First-principles data

Br₆GeZn in R3, no. 146, isolated sheet, 5 monolayers
functional: PBEsol+D3
cleavage energy Ecl: 0.28 J/m²

SeTeV in P3̄m1, no. 164, isolated sheet, 3 monolayers
functional: DFT-LDA
remark: doubtful: it includes the strain energy of another functional's geometry
cleavage energy Ecl: 0.26 J/m²

HfS₄Se₄Sn₃ in Pm, no. 6, isolated sheet, 2 monolayers
functional: PBE+D3(BJ)
cleavage energy Ecl: 0.37 J/m²

α-tin monoxide in P4/nmm, no. 129, isolated sheet, 2 monolayers
functional: DFT-LDA
cleavage energy Ecl: 0.58 J/m²

2H-tantalum disulfide, isolated sheet, 5 monolayers
functional: PBE+D3(BJ)
cleavage energy Ecl: 0.56 J/m²

Ge₃SSe₃Sn in R3m, no. 160, isolated sheet, layer count 1
functional: rev-vdW-DF2
cleavage energy Ecl: 1.04 J/m²

AlNbTe₄ in P2/m, no. 10, isolated sheet, 2 monolayers
functional: PBE+D3(BJ)
cleavage energy Ecl: 0.52 J/m²

herzenbergite (tin monosulfide), isolated sheet, 3 monolayers
functional: vdW-DF-cx
cleavage energy Ecl: 0.60 J/m²

platinum disulfide in P3̄m1, no. 164, isolated sheet, 3 monolayers
functional: MACE-MPA-0+D3(BJ) (machine-learned potential)
cleavage energy Ecl: 0.64 J/m²

ordered GaSe₀.₅S₀.₅ in P3m1, no. 156, isolated sheet, 2 monolayers
functional: DFT-LDA
cleavage energy Ecl: 0.14 J/m²

Ge2SSe in Pm, sheet, 2 layers
functional: rev-vdW-DF2
cleavage energy Ecl: 0.51 J/m²

CrS₈Sn₂W in Pmm2, no. 25, isolated sheet, 2 monolayers
functional: rev-vdW-DF2
cleavage energy Ecl: 0.81 J/m²

NbSSe in R3m, no. 160, isolated sheet, 4 monolayers
functional: PBE+D3(BJ)
cleavage energy Ecl: 0.62 J/m²

zirconium molybdate in P3̄m1, no. 164, isolated sheet, 2 monolayers
functional: PBE+D3(BJ)
cleavage energy Ecl: 0.46 J/m²

ordered AlSb₀.₅As₀.₅ in P4mm, no. 99, isolated sheet, 3 monolayers
functional: PBE+D3(BJ)
cleavage energy Ecl: 0.46 J/m²

CuFeCl4 in C2/m, sheet, 1 layer
functional: rev-vdW-DF2
cleavage energy Ecl: 0.22 J/m²

ordered AlSe₀.₅S₀.₅ in P6₃mc, no. 186, isolated sheet, layer count 1
functional: PBE+D3(BJ)
cleavage energy Ecl: 0.28 J/m²

scandium(III) telluride in R3̄m, no. 166, isolated sheet, 2 monolayers
functional: MACE-MPA-0+D3(BJ) (machine-learned potential)
cleavage energy Ecl: 0.40 J/m²

Sb₂Se₂Te in R3m, no. 160, isolated sheet, 3 monolayers
functional: PBE+D3(BJ)
cleavage energy Ecl: 0.49 J/m²

BiBr₂Cl₂Li in Cmmm, no. 65, isolated sheet, 2 monolayers
functional: PBE+D3(BJ)
cleavage energy Ecl: 0.24 J/m²

Sb₂SeTe₂ in R3̄m, no. 166, isolated sheet, 3 monolayers
functional: DFT-LDA
cleavage energy Ecl: 0.42 J/m²

BiFS₂Sr in P4/nmm, no. 129, isolated sheet, layer count 1
functional: rev-vdW-DF2
cleavage energy Ecl: 0.57 J/m²

BiCGaS in R3m, no. 160, isolated sheet, layer count 1
functional: PBE+D3(BJ)
cleavage energy Ecl: 0.30 J/m²

InSSbTe₂ in R3m, no. 160, isolated sheet, 2 monolayers
functional: MACE-MPA-0+D3(BJ) (machine-learned potential)
cleavage energy Ecl: 0.46 J/m²

HfZrSe2Te2 in Cm, sheet, 1 layer
functional: PBE+D3(BJ)
cleavage energy Ecl: 0.47 J/m²

SeTaTe in R3m, no. 160, isolated sheet, layer count 1
functional: PBE+D3(BJ)
cleavage energy Ecl: 0.62 J/m²

3R-gallium selenide, isolated sheet, 4 monolayers
functional: PBE+D3(BJ)
cleavage energy Ecl: 0.31 J/m²

Bi₃SbTe₆ in Cm, no. 8, isolated sheet, layer count 1
functional: PBE+D3(BJ)
cleavage energy Ecl: 0.45 J/m²

AlTaTe₄ in P2/m, no. 10, isolated sheet, layer count 1
functional: PBE+D3(BJ)
cleavage energy Ecl: 0.50 J/m²

SSeZr in P3m1, no. 156, isolated sheet, 2 monolayers
functional: rev-vdW-DF2
cleavage energy Ecl: 0.33 J/m²

BiSbTe3 in P21/m, sheet, 2 layers
functional: PET-MAD-S 1.6+D3(BJ) (machine-learned potential)
cleavage energy Ecl: 0.33 J/m²

MgO₄Sn₃ in I4mm, no. 107, isolated sheet, layer count 1
functional: r2SCAN+D3(BJ)
cleavage energy Ecl: 0.45 J/m²